Pd$_2$ScAl$_2$ (C2/m) by PBEsol -> crystallographic density D$_x$ 6.285 g/cm3, average nearest-neighbor distance 2.561 Å, cell length a 7.946 Å, unit-cell edge length b 4.551 Å, unit cell dimension c 4.749 Å, cell angle beta (conventional cell) 106.4 °
Ge2SiN4 (Imma) by AK13 (remark: doubtful: the result may have an error that comes from the set-up or the analysis) -> calculated VBM–CBM gap 3.3 eV
CuCdTeF (P4/nmm) by WC -> average DOS within approximately ±0.2 eV of the Fermi level 0.277 states/eV per atom
AlMoTi$_2$C$_2$ (P6$_3$mc) by MS1 -> calculated VBM–CBM gap 0.0 eV
La$_3$P$_2$Te (Immm) by WC (remark: without LO-TO splitting) -> highest phonon wavenumber at q = 0 (without LO–TO splitting) 254 1/cm
Ga$_2$In$_2$AsP$_3$ (C2) by r2SCAN -> volume per atom 23 Å3/atom
B2 RuSi, -3.6% uniaxial strain parallel to [111] by r2SCAN -> average DOS within approximately ±0.2 eV of the Fermi level 0.085 states/eV per atom, strain-induced change in total energy 13.53 meV atom⁻¹, uniaxial tensile stress (negative in compression) -10.44 GPa
Al$_4$PtSi (R$\bar{3}$m) by OFR2 -> volume per atom 17 Å3/atom
Al$_4$As$_3$Sb (Amm2) by rSCAN (remark: doubtful) -> average electron effective mass 0.21 m_e
Ba$_4$Te$_3$O (Pm$\bar{3}$m) by LDA (remark: doubtful: it includes the strain energy of another functional's geometry) -> enthalpy of mixing ΔH$_{mix}$ from the Fm$\bar{3}$m end members BaO and BaTe 337.1 meV atom⁻¹
GeSn$_3$Te$_3$Se (Amm2) by HISS -> average electron effective mass 0.13 m_e
TaRbF$_6$ (Fm$\bar{3}$m) by r2SCAN+D3(BJ)-ATM -> mean electronic dielectric constant ε$_∞$ 1.665, isotropically averaged refractive index n(λ → ∞) 1.290, n$_e$ − n$_o$ 0.000
In$_2$NAs (P$\bar{4}$m2) by PBEsol+SOC -> average DOS within approximately ±0.2 eV of the Fermi level 0.173 states/eV per atom, Fermi-surface average of v$_F$ 2.687 10⁵ m/s
ZnCu$_2$Au (P4/mmm) by HISS -> calculated VBM–CBM gap 0.0 eV
AgPt$_2$Ir (Pmmm) by r2SCAN -> lowest ω$_{opt}$(Γ) (< 0 if imaginary) 91.79 1/cm
wurtzite MgTe (P6$_3$mc), -0.75% equibiaxial strain in (0001) by HSE12s -> lowest ω$_{opt}$(Γ) (< 0 if imaginary) 41.39 1/cm
MnSc2O (R3m) by r2SCAN -> crystallographic density D$_x$ 4.386 g/cm3, average nearest-neighbor distance 2.408 Å, cell length a 3.096 Å, unit cell dimension c 22.00 Å, mean bond length between the Mn site and its 12 nearest neighbours 3.006 Å
In$_3$Au$_2$ (P$\bar{3}$m1) by HSE06 -> formation energy per atom -0.2 eV/atom
LiCd2InTeSe3 (Cm) by PET-MAD-S 1.6+D3(BJ) (machine-learned potential) -> bulk modulus 39 GPa
SnAlTe$_3$ (P$\bar{3}$1m), +1% equibiaxial strain in (0001) by LDA (VWN) -> calculated E$_g$^dir 0.557 eV
FrRbSe3S (Cm) by HSE06 -> calculated VBM–CBM gap 0.0 eV
Ag$_6$SrF$_8$ (R$\bar{3}$), +3% uniaxial strain parallel to [1$\bar{1}$00] by PBEsol (remark: without LO-TO splitting) -> highest phonon wavenumber at q = 0 (without LO–TO splitting) 357 1/cm
AgNiTi (I4mm) by LAK (remark: doubtful: it includes the strain energy of another functional's geometry) -> formation energy per atom 0.0 eV/atom
CdNaRbTe$_2$ (I$\bar{4}$m2) by HSE06 -> calculated E$_g$^dir 1.835 eV